With BLYP, we obtain for Pt6Si2Ge (P-6) (remark: doubtful: it includes the strain energy of another functional's geometry) an energy of mixing from Pt2Ge and Pt2Si in the P-62m structure of -5.515 meV/atom.